DFT results

We ran HSE06 on a neutral lanthanum-site vacancy (VLa) in BaLaNO (space group Pmc21, no. 26) (32-atom cell) and found that its net spin magnetization integrated over the cell is 3 Bohr magnetons and its max. atomic spin moment ms is 0.679 Bohr magnetons.